crystal; case; functional; remark; activation energy for molecular desorption from the Arrhenius equation at 250 °C [eV]; common logarithm of k_des in s⁻¹ for the molecularly adsorbed species leaving intact at 150 °C; common logarithm of k_des in s⁻¹ for the molecularly adsorbed species leaving intact at 250 °C; common logarithm of k_des in s⁻¹ for the molecularly adsorbed species leaving intact at 350 °C
amorphous SiO2 film surface with an areal OH density of 4.1/nm²; "tricarbonyl(trimethylenemethane)ruthenium adsorbed on a full inhibitor layer of butylphosphonic acid (bound by BuPO3H2 + OH* → PC4H10O3* + H2O; 3.4 per nm²), 1.45 nm² cell"; transition-state theory on optB88-vdW//r²SCAN+rVV10; "not checked against measurements; one patch of a glass that a learned potential made; the slab has a lower form; with estimated vibrations"; 0.75; 8.6; 10.3; 11.5